First-principles data

PBEsol ΔSCF on r2SCAN+rVV10 geometries gives a C atom (bonded to 2 F and 2 C; one of 4 alike) of intact adsorbed octafluorocyclobutane on bare anatase TiO2(101) (coverage 0.86 per nm²) (remark: its lab check passed, but had no case like this) a C 1s BE (vs. E_vac of the adsorbate-free surface, one-point calibration to experiment) of 296.19 eV.
r2SCAN+rVV10 gives a gain peak (mostly the C-H stretch of CH bonded to three C; the lower in wavenumber of 2 such) in the infrared difference spectrum (after less before, reacting groups only, field normal to the surface, 20 cm-1 line width) of the step C-H* + Hf(NMe2)4 → C-Hf(NMe2)3* + HNMe2 on diamond(111), with one H on each top C atom (0.9 nm² cell) (remark: not checked against measurements; the product may have lower forms) an increase in IIR per cell, reported as one line of the same peak amplitude of 23 km/mol.
r2SCAN+rVV10//rev-vdW-DF2 gives the surface dissociation step Al(CH3)2ClF* + * → Al(CH3)2Cl* + F* on Al/Ru-terminated RuAl(110) (remark: the same calculation in rev-vdW-DF2 missed its lab check; an adsorbate has partly split; only an estimate, as no saddle converged; the slab's lower magnetic state isn't used) an ETS − EIS, with the adsorbed reactant as initial state of 0.91 eV.
PBEsol on r2SCAN geometries predicts that niobium on the copper site in tetragonal copper dialuminide (space group I4/mcm) (rich limits set by the pure elements or spontaneous vacancies, ignoring other compounds) (remark: not checked against measurements) has a Nb impurity formation energy in the Cu-rich limit, referenced to bulk Nb of 1.85 eV and a Nb impurity formation energy in the Al-rich limit, referenced to bulk Nb of 1.32 eV.
DD-r2SCAN predicts that Ca on Hf's site next to W on Hf's site in monoclinic HfO2 (space group P21/c) (in its lowest form at each charge) (remark: not checked against measurements) has an algebraically smallest eigenvalue of Pij, the elastic dipole tensor, in the 0 charge state (positive if the crystal expands) of -0.7 eV, a second-largest principal component of the elastic dipole tensor for charge state 0 (positive if the defect expands the lattice) of 2.9 eV and a P1 in the 0 charge state (elastic dipole principal values ordered P1 ≥ P2 ≥ P3, positive for dilatation of the crystal) of 4.2 eV.
ωB97M-V with measured sublimation enthalpies and rev-vdW-DF2's formation energy of the solid predicts that the reaction Ti(CH3)Cl3(g) + 7 SiH3Cl(g) → TiSi2(s) + 5 SiCl2(g) + 10 H2(g) + CH4(g) (remark: this method missed its lab check) has a reaction enthalpy at 298 K of 4.71 eV.
r2SCAN on r2SCAN+rVV10 geometries predicts that an F atom (bonded to Si, and to Zr of the surface; F-Si 1.80 Å, F-surface Zr 2.22 Å) of intact adsorbed SiF4 on bare monoclinic-phase ZrO2 (-111) substrate (coverage 0.75 per nm²) (remark: at best metastable, as a reacted form is lower) has a Bader charge on F in the ground state of -0.82 e, an atoms-in-molecules (AIM) charge on F with the core vacancy present and its charge counted of -0.04 e and a change in adsorbate Bader electron population from the ground state to the core-hole state (overestimates electron transfer) of 0.18.
optB88-vdW//rev-vdW-DF2 predicts that the splitting of Al(C2H5)2F* into Al(C2H5)F* and C2H5* on the NiAl(100) surface with aluminum as the outermost layer (remark: the same calculation in rev-vdW-DF2 missed its lab check; no saddle, as the path falls straight to the products; the top lies below the separated reactants or products) has an energy of the highest point on the proposed path relative to the adsorbed reactant of -0.05 eV and a peak energy of the proposed reaction pathway with respect to the gaseous reactant of -2.21 eV.
DFT (r2SCAN) gives Sn at the coincidence interface of Mo(110) with bcc Ta(110) (one solute atom per 0.63 nm², matched at 9:8 surface cells, rotated by 19.5°, Ta strained by 1.1% and 1.1%) (remark: not checked against measurements; an idealized interface, with no sites tried inside the Ta; an atom of the conductor has entered the other material) a solute segregation energy from a bulk Mo substitutional site to the Ta fracture surface (negative = favourable) of -2.60 eV.
r2SCAN+rVV10 gives a gain peak (mostly the N-C stretch of CH3 bonded to N; the higher in wavenumber of 2 such) in the infrared difference spectrum (after less before, reacting groups only, field normal to the surface, 20 cm-1 line width) of the step O-H* + Hf(NEtMe)4 → O-Hf(NEtMe)3* + HNEtMe on amorphous SiO2 with 4.1 OH per nm² (1.5 nm² cell) (remark: such values missed their lab check in r2SCAN+rVV10; one small patch, and a learned potential made the glass; the product may have lower forms) a harm. freq. of 1177 cm^-1.
HISS + transition-state theory with r2SCAN prefactors gives oxygen vacancy in amorphous In–Ga–O (In:Ga = 1:2) (180-atom sample no. 3) (remark: a learned potential made the glass; not checked against measurements) a lg(D / cm² s⁻¹) at 100 °C for q = +2 of -19.4, a lg(D / cm² s⁻¹) at 200 °C for q = +2 of -15.1, a lg(D / cm² s⁻¹) at 300 °C for q = +2 of -12.3 and a lg(D / cm² s⁻¹) at 400 °C for q = +2 of -10.4.
ωB97X-D3(BJ) gives the transition state of the gas-phase protolysis Pt(CH3)3Cp + CH3CH2OH → Pt(CH3CH2O)(CH3)2Cp + CH4 (singlet path) a d(Pt–C) of the breaking bond of 2.34 Å, a breaking-bond Pt-C MBO of 0.43, a d(H–O) of the breaking bond of 1.33 Å, a breaking-bond H-O MBO of 0.34, a length of the forming Pt–O bond of 2.16 Å and a Mayer bond order of the forming Pt-O bond of 0.36.